Calculated properties

With one-shot HSE06 on r2SCAN+rVV10 orbitals and geometries, we obtain for a vacuum-separated Hf0.5Zr0.5O2 (-111) slab containing 6 cation layers and constructed from the monoclinic structure (space group P21/c) (Hf and Zr in alternate planes, bare, doped with 1 N for O and 1 F for O per 44 Å² cell, dopants in the outermost cation layer) (remark: not checked against measurements) a N substitution energy, HF and NH3 consumed and H2O produced of 0.880 eV per N.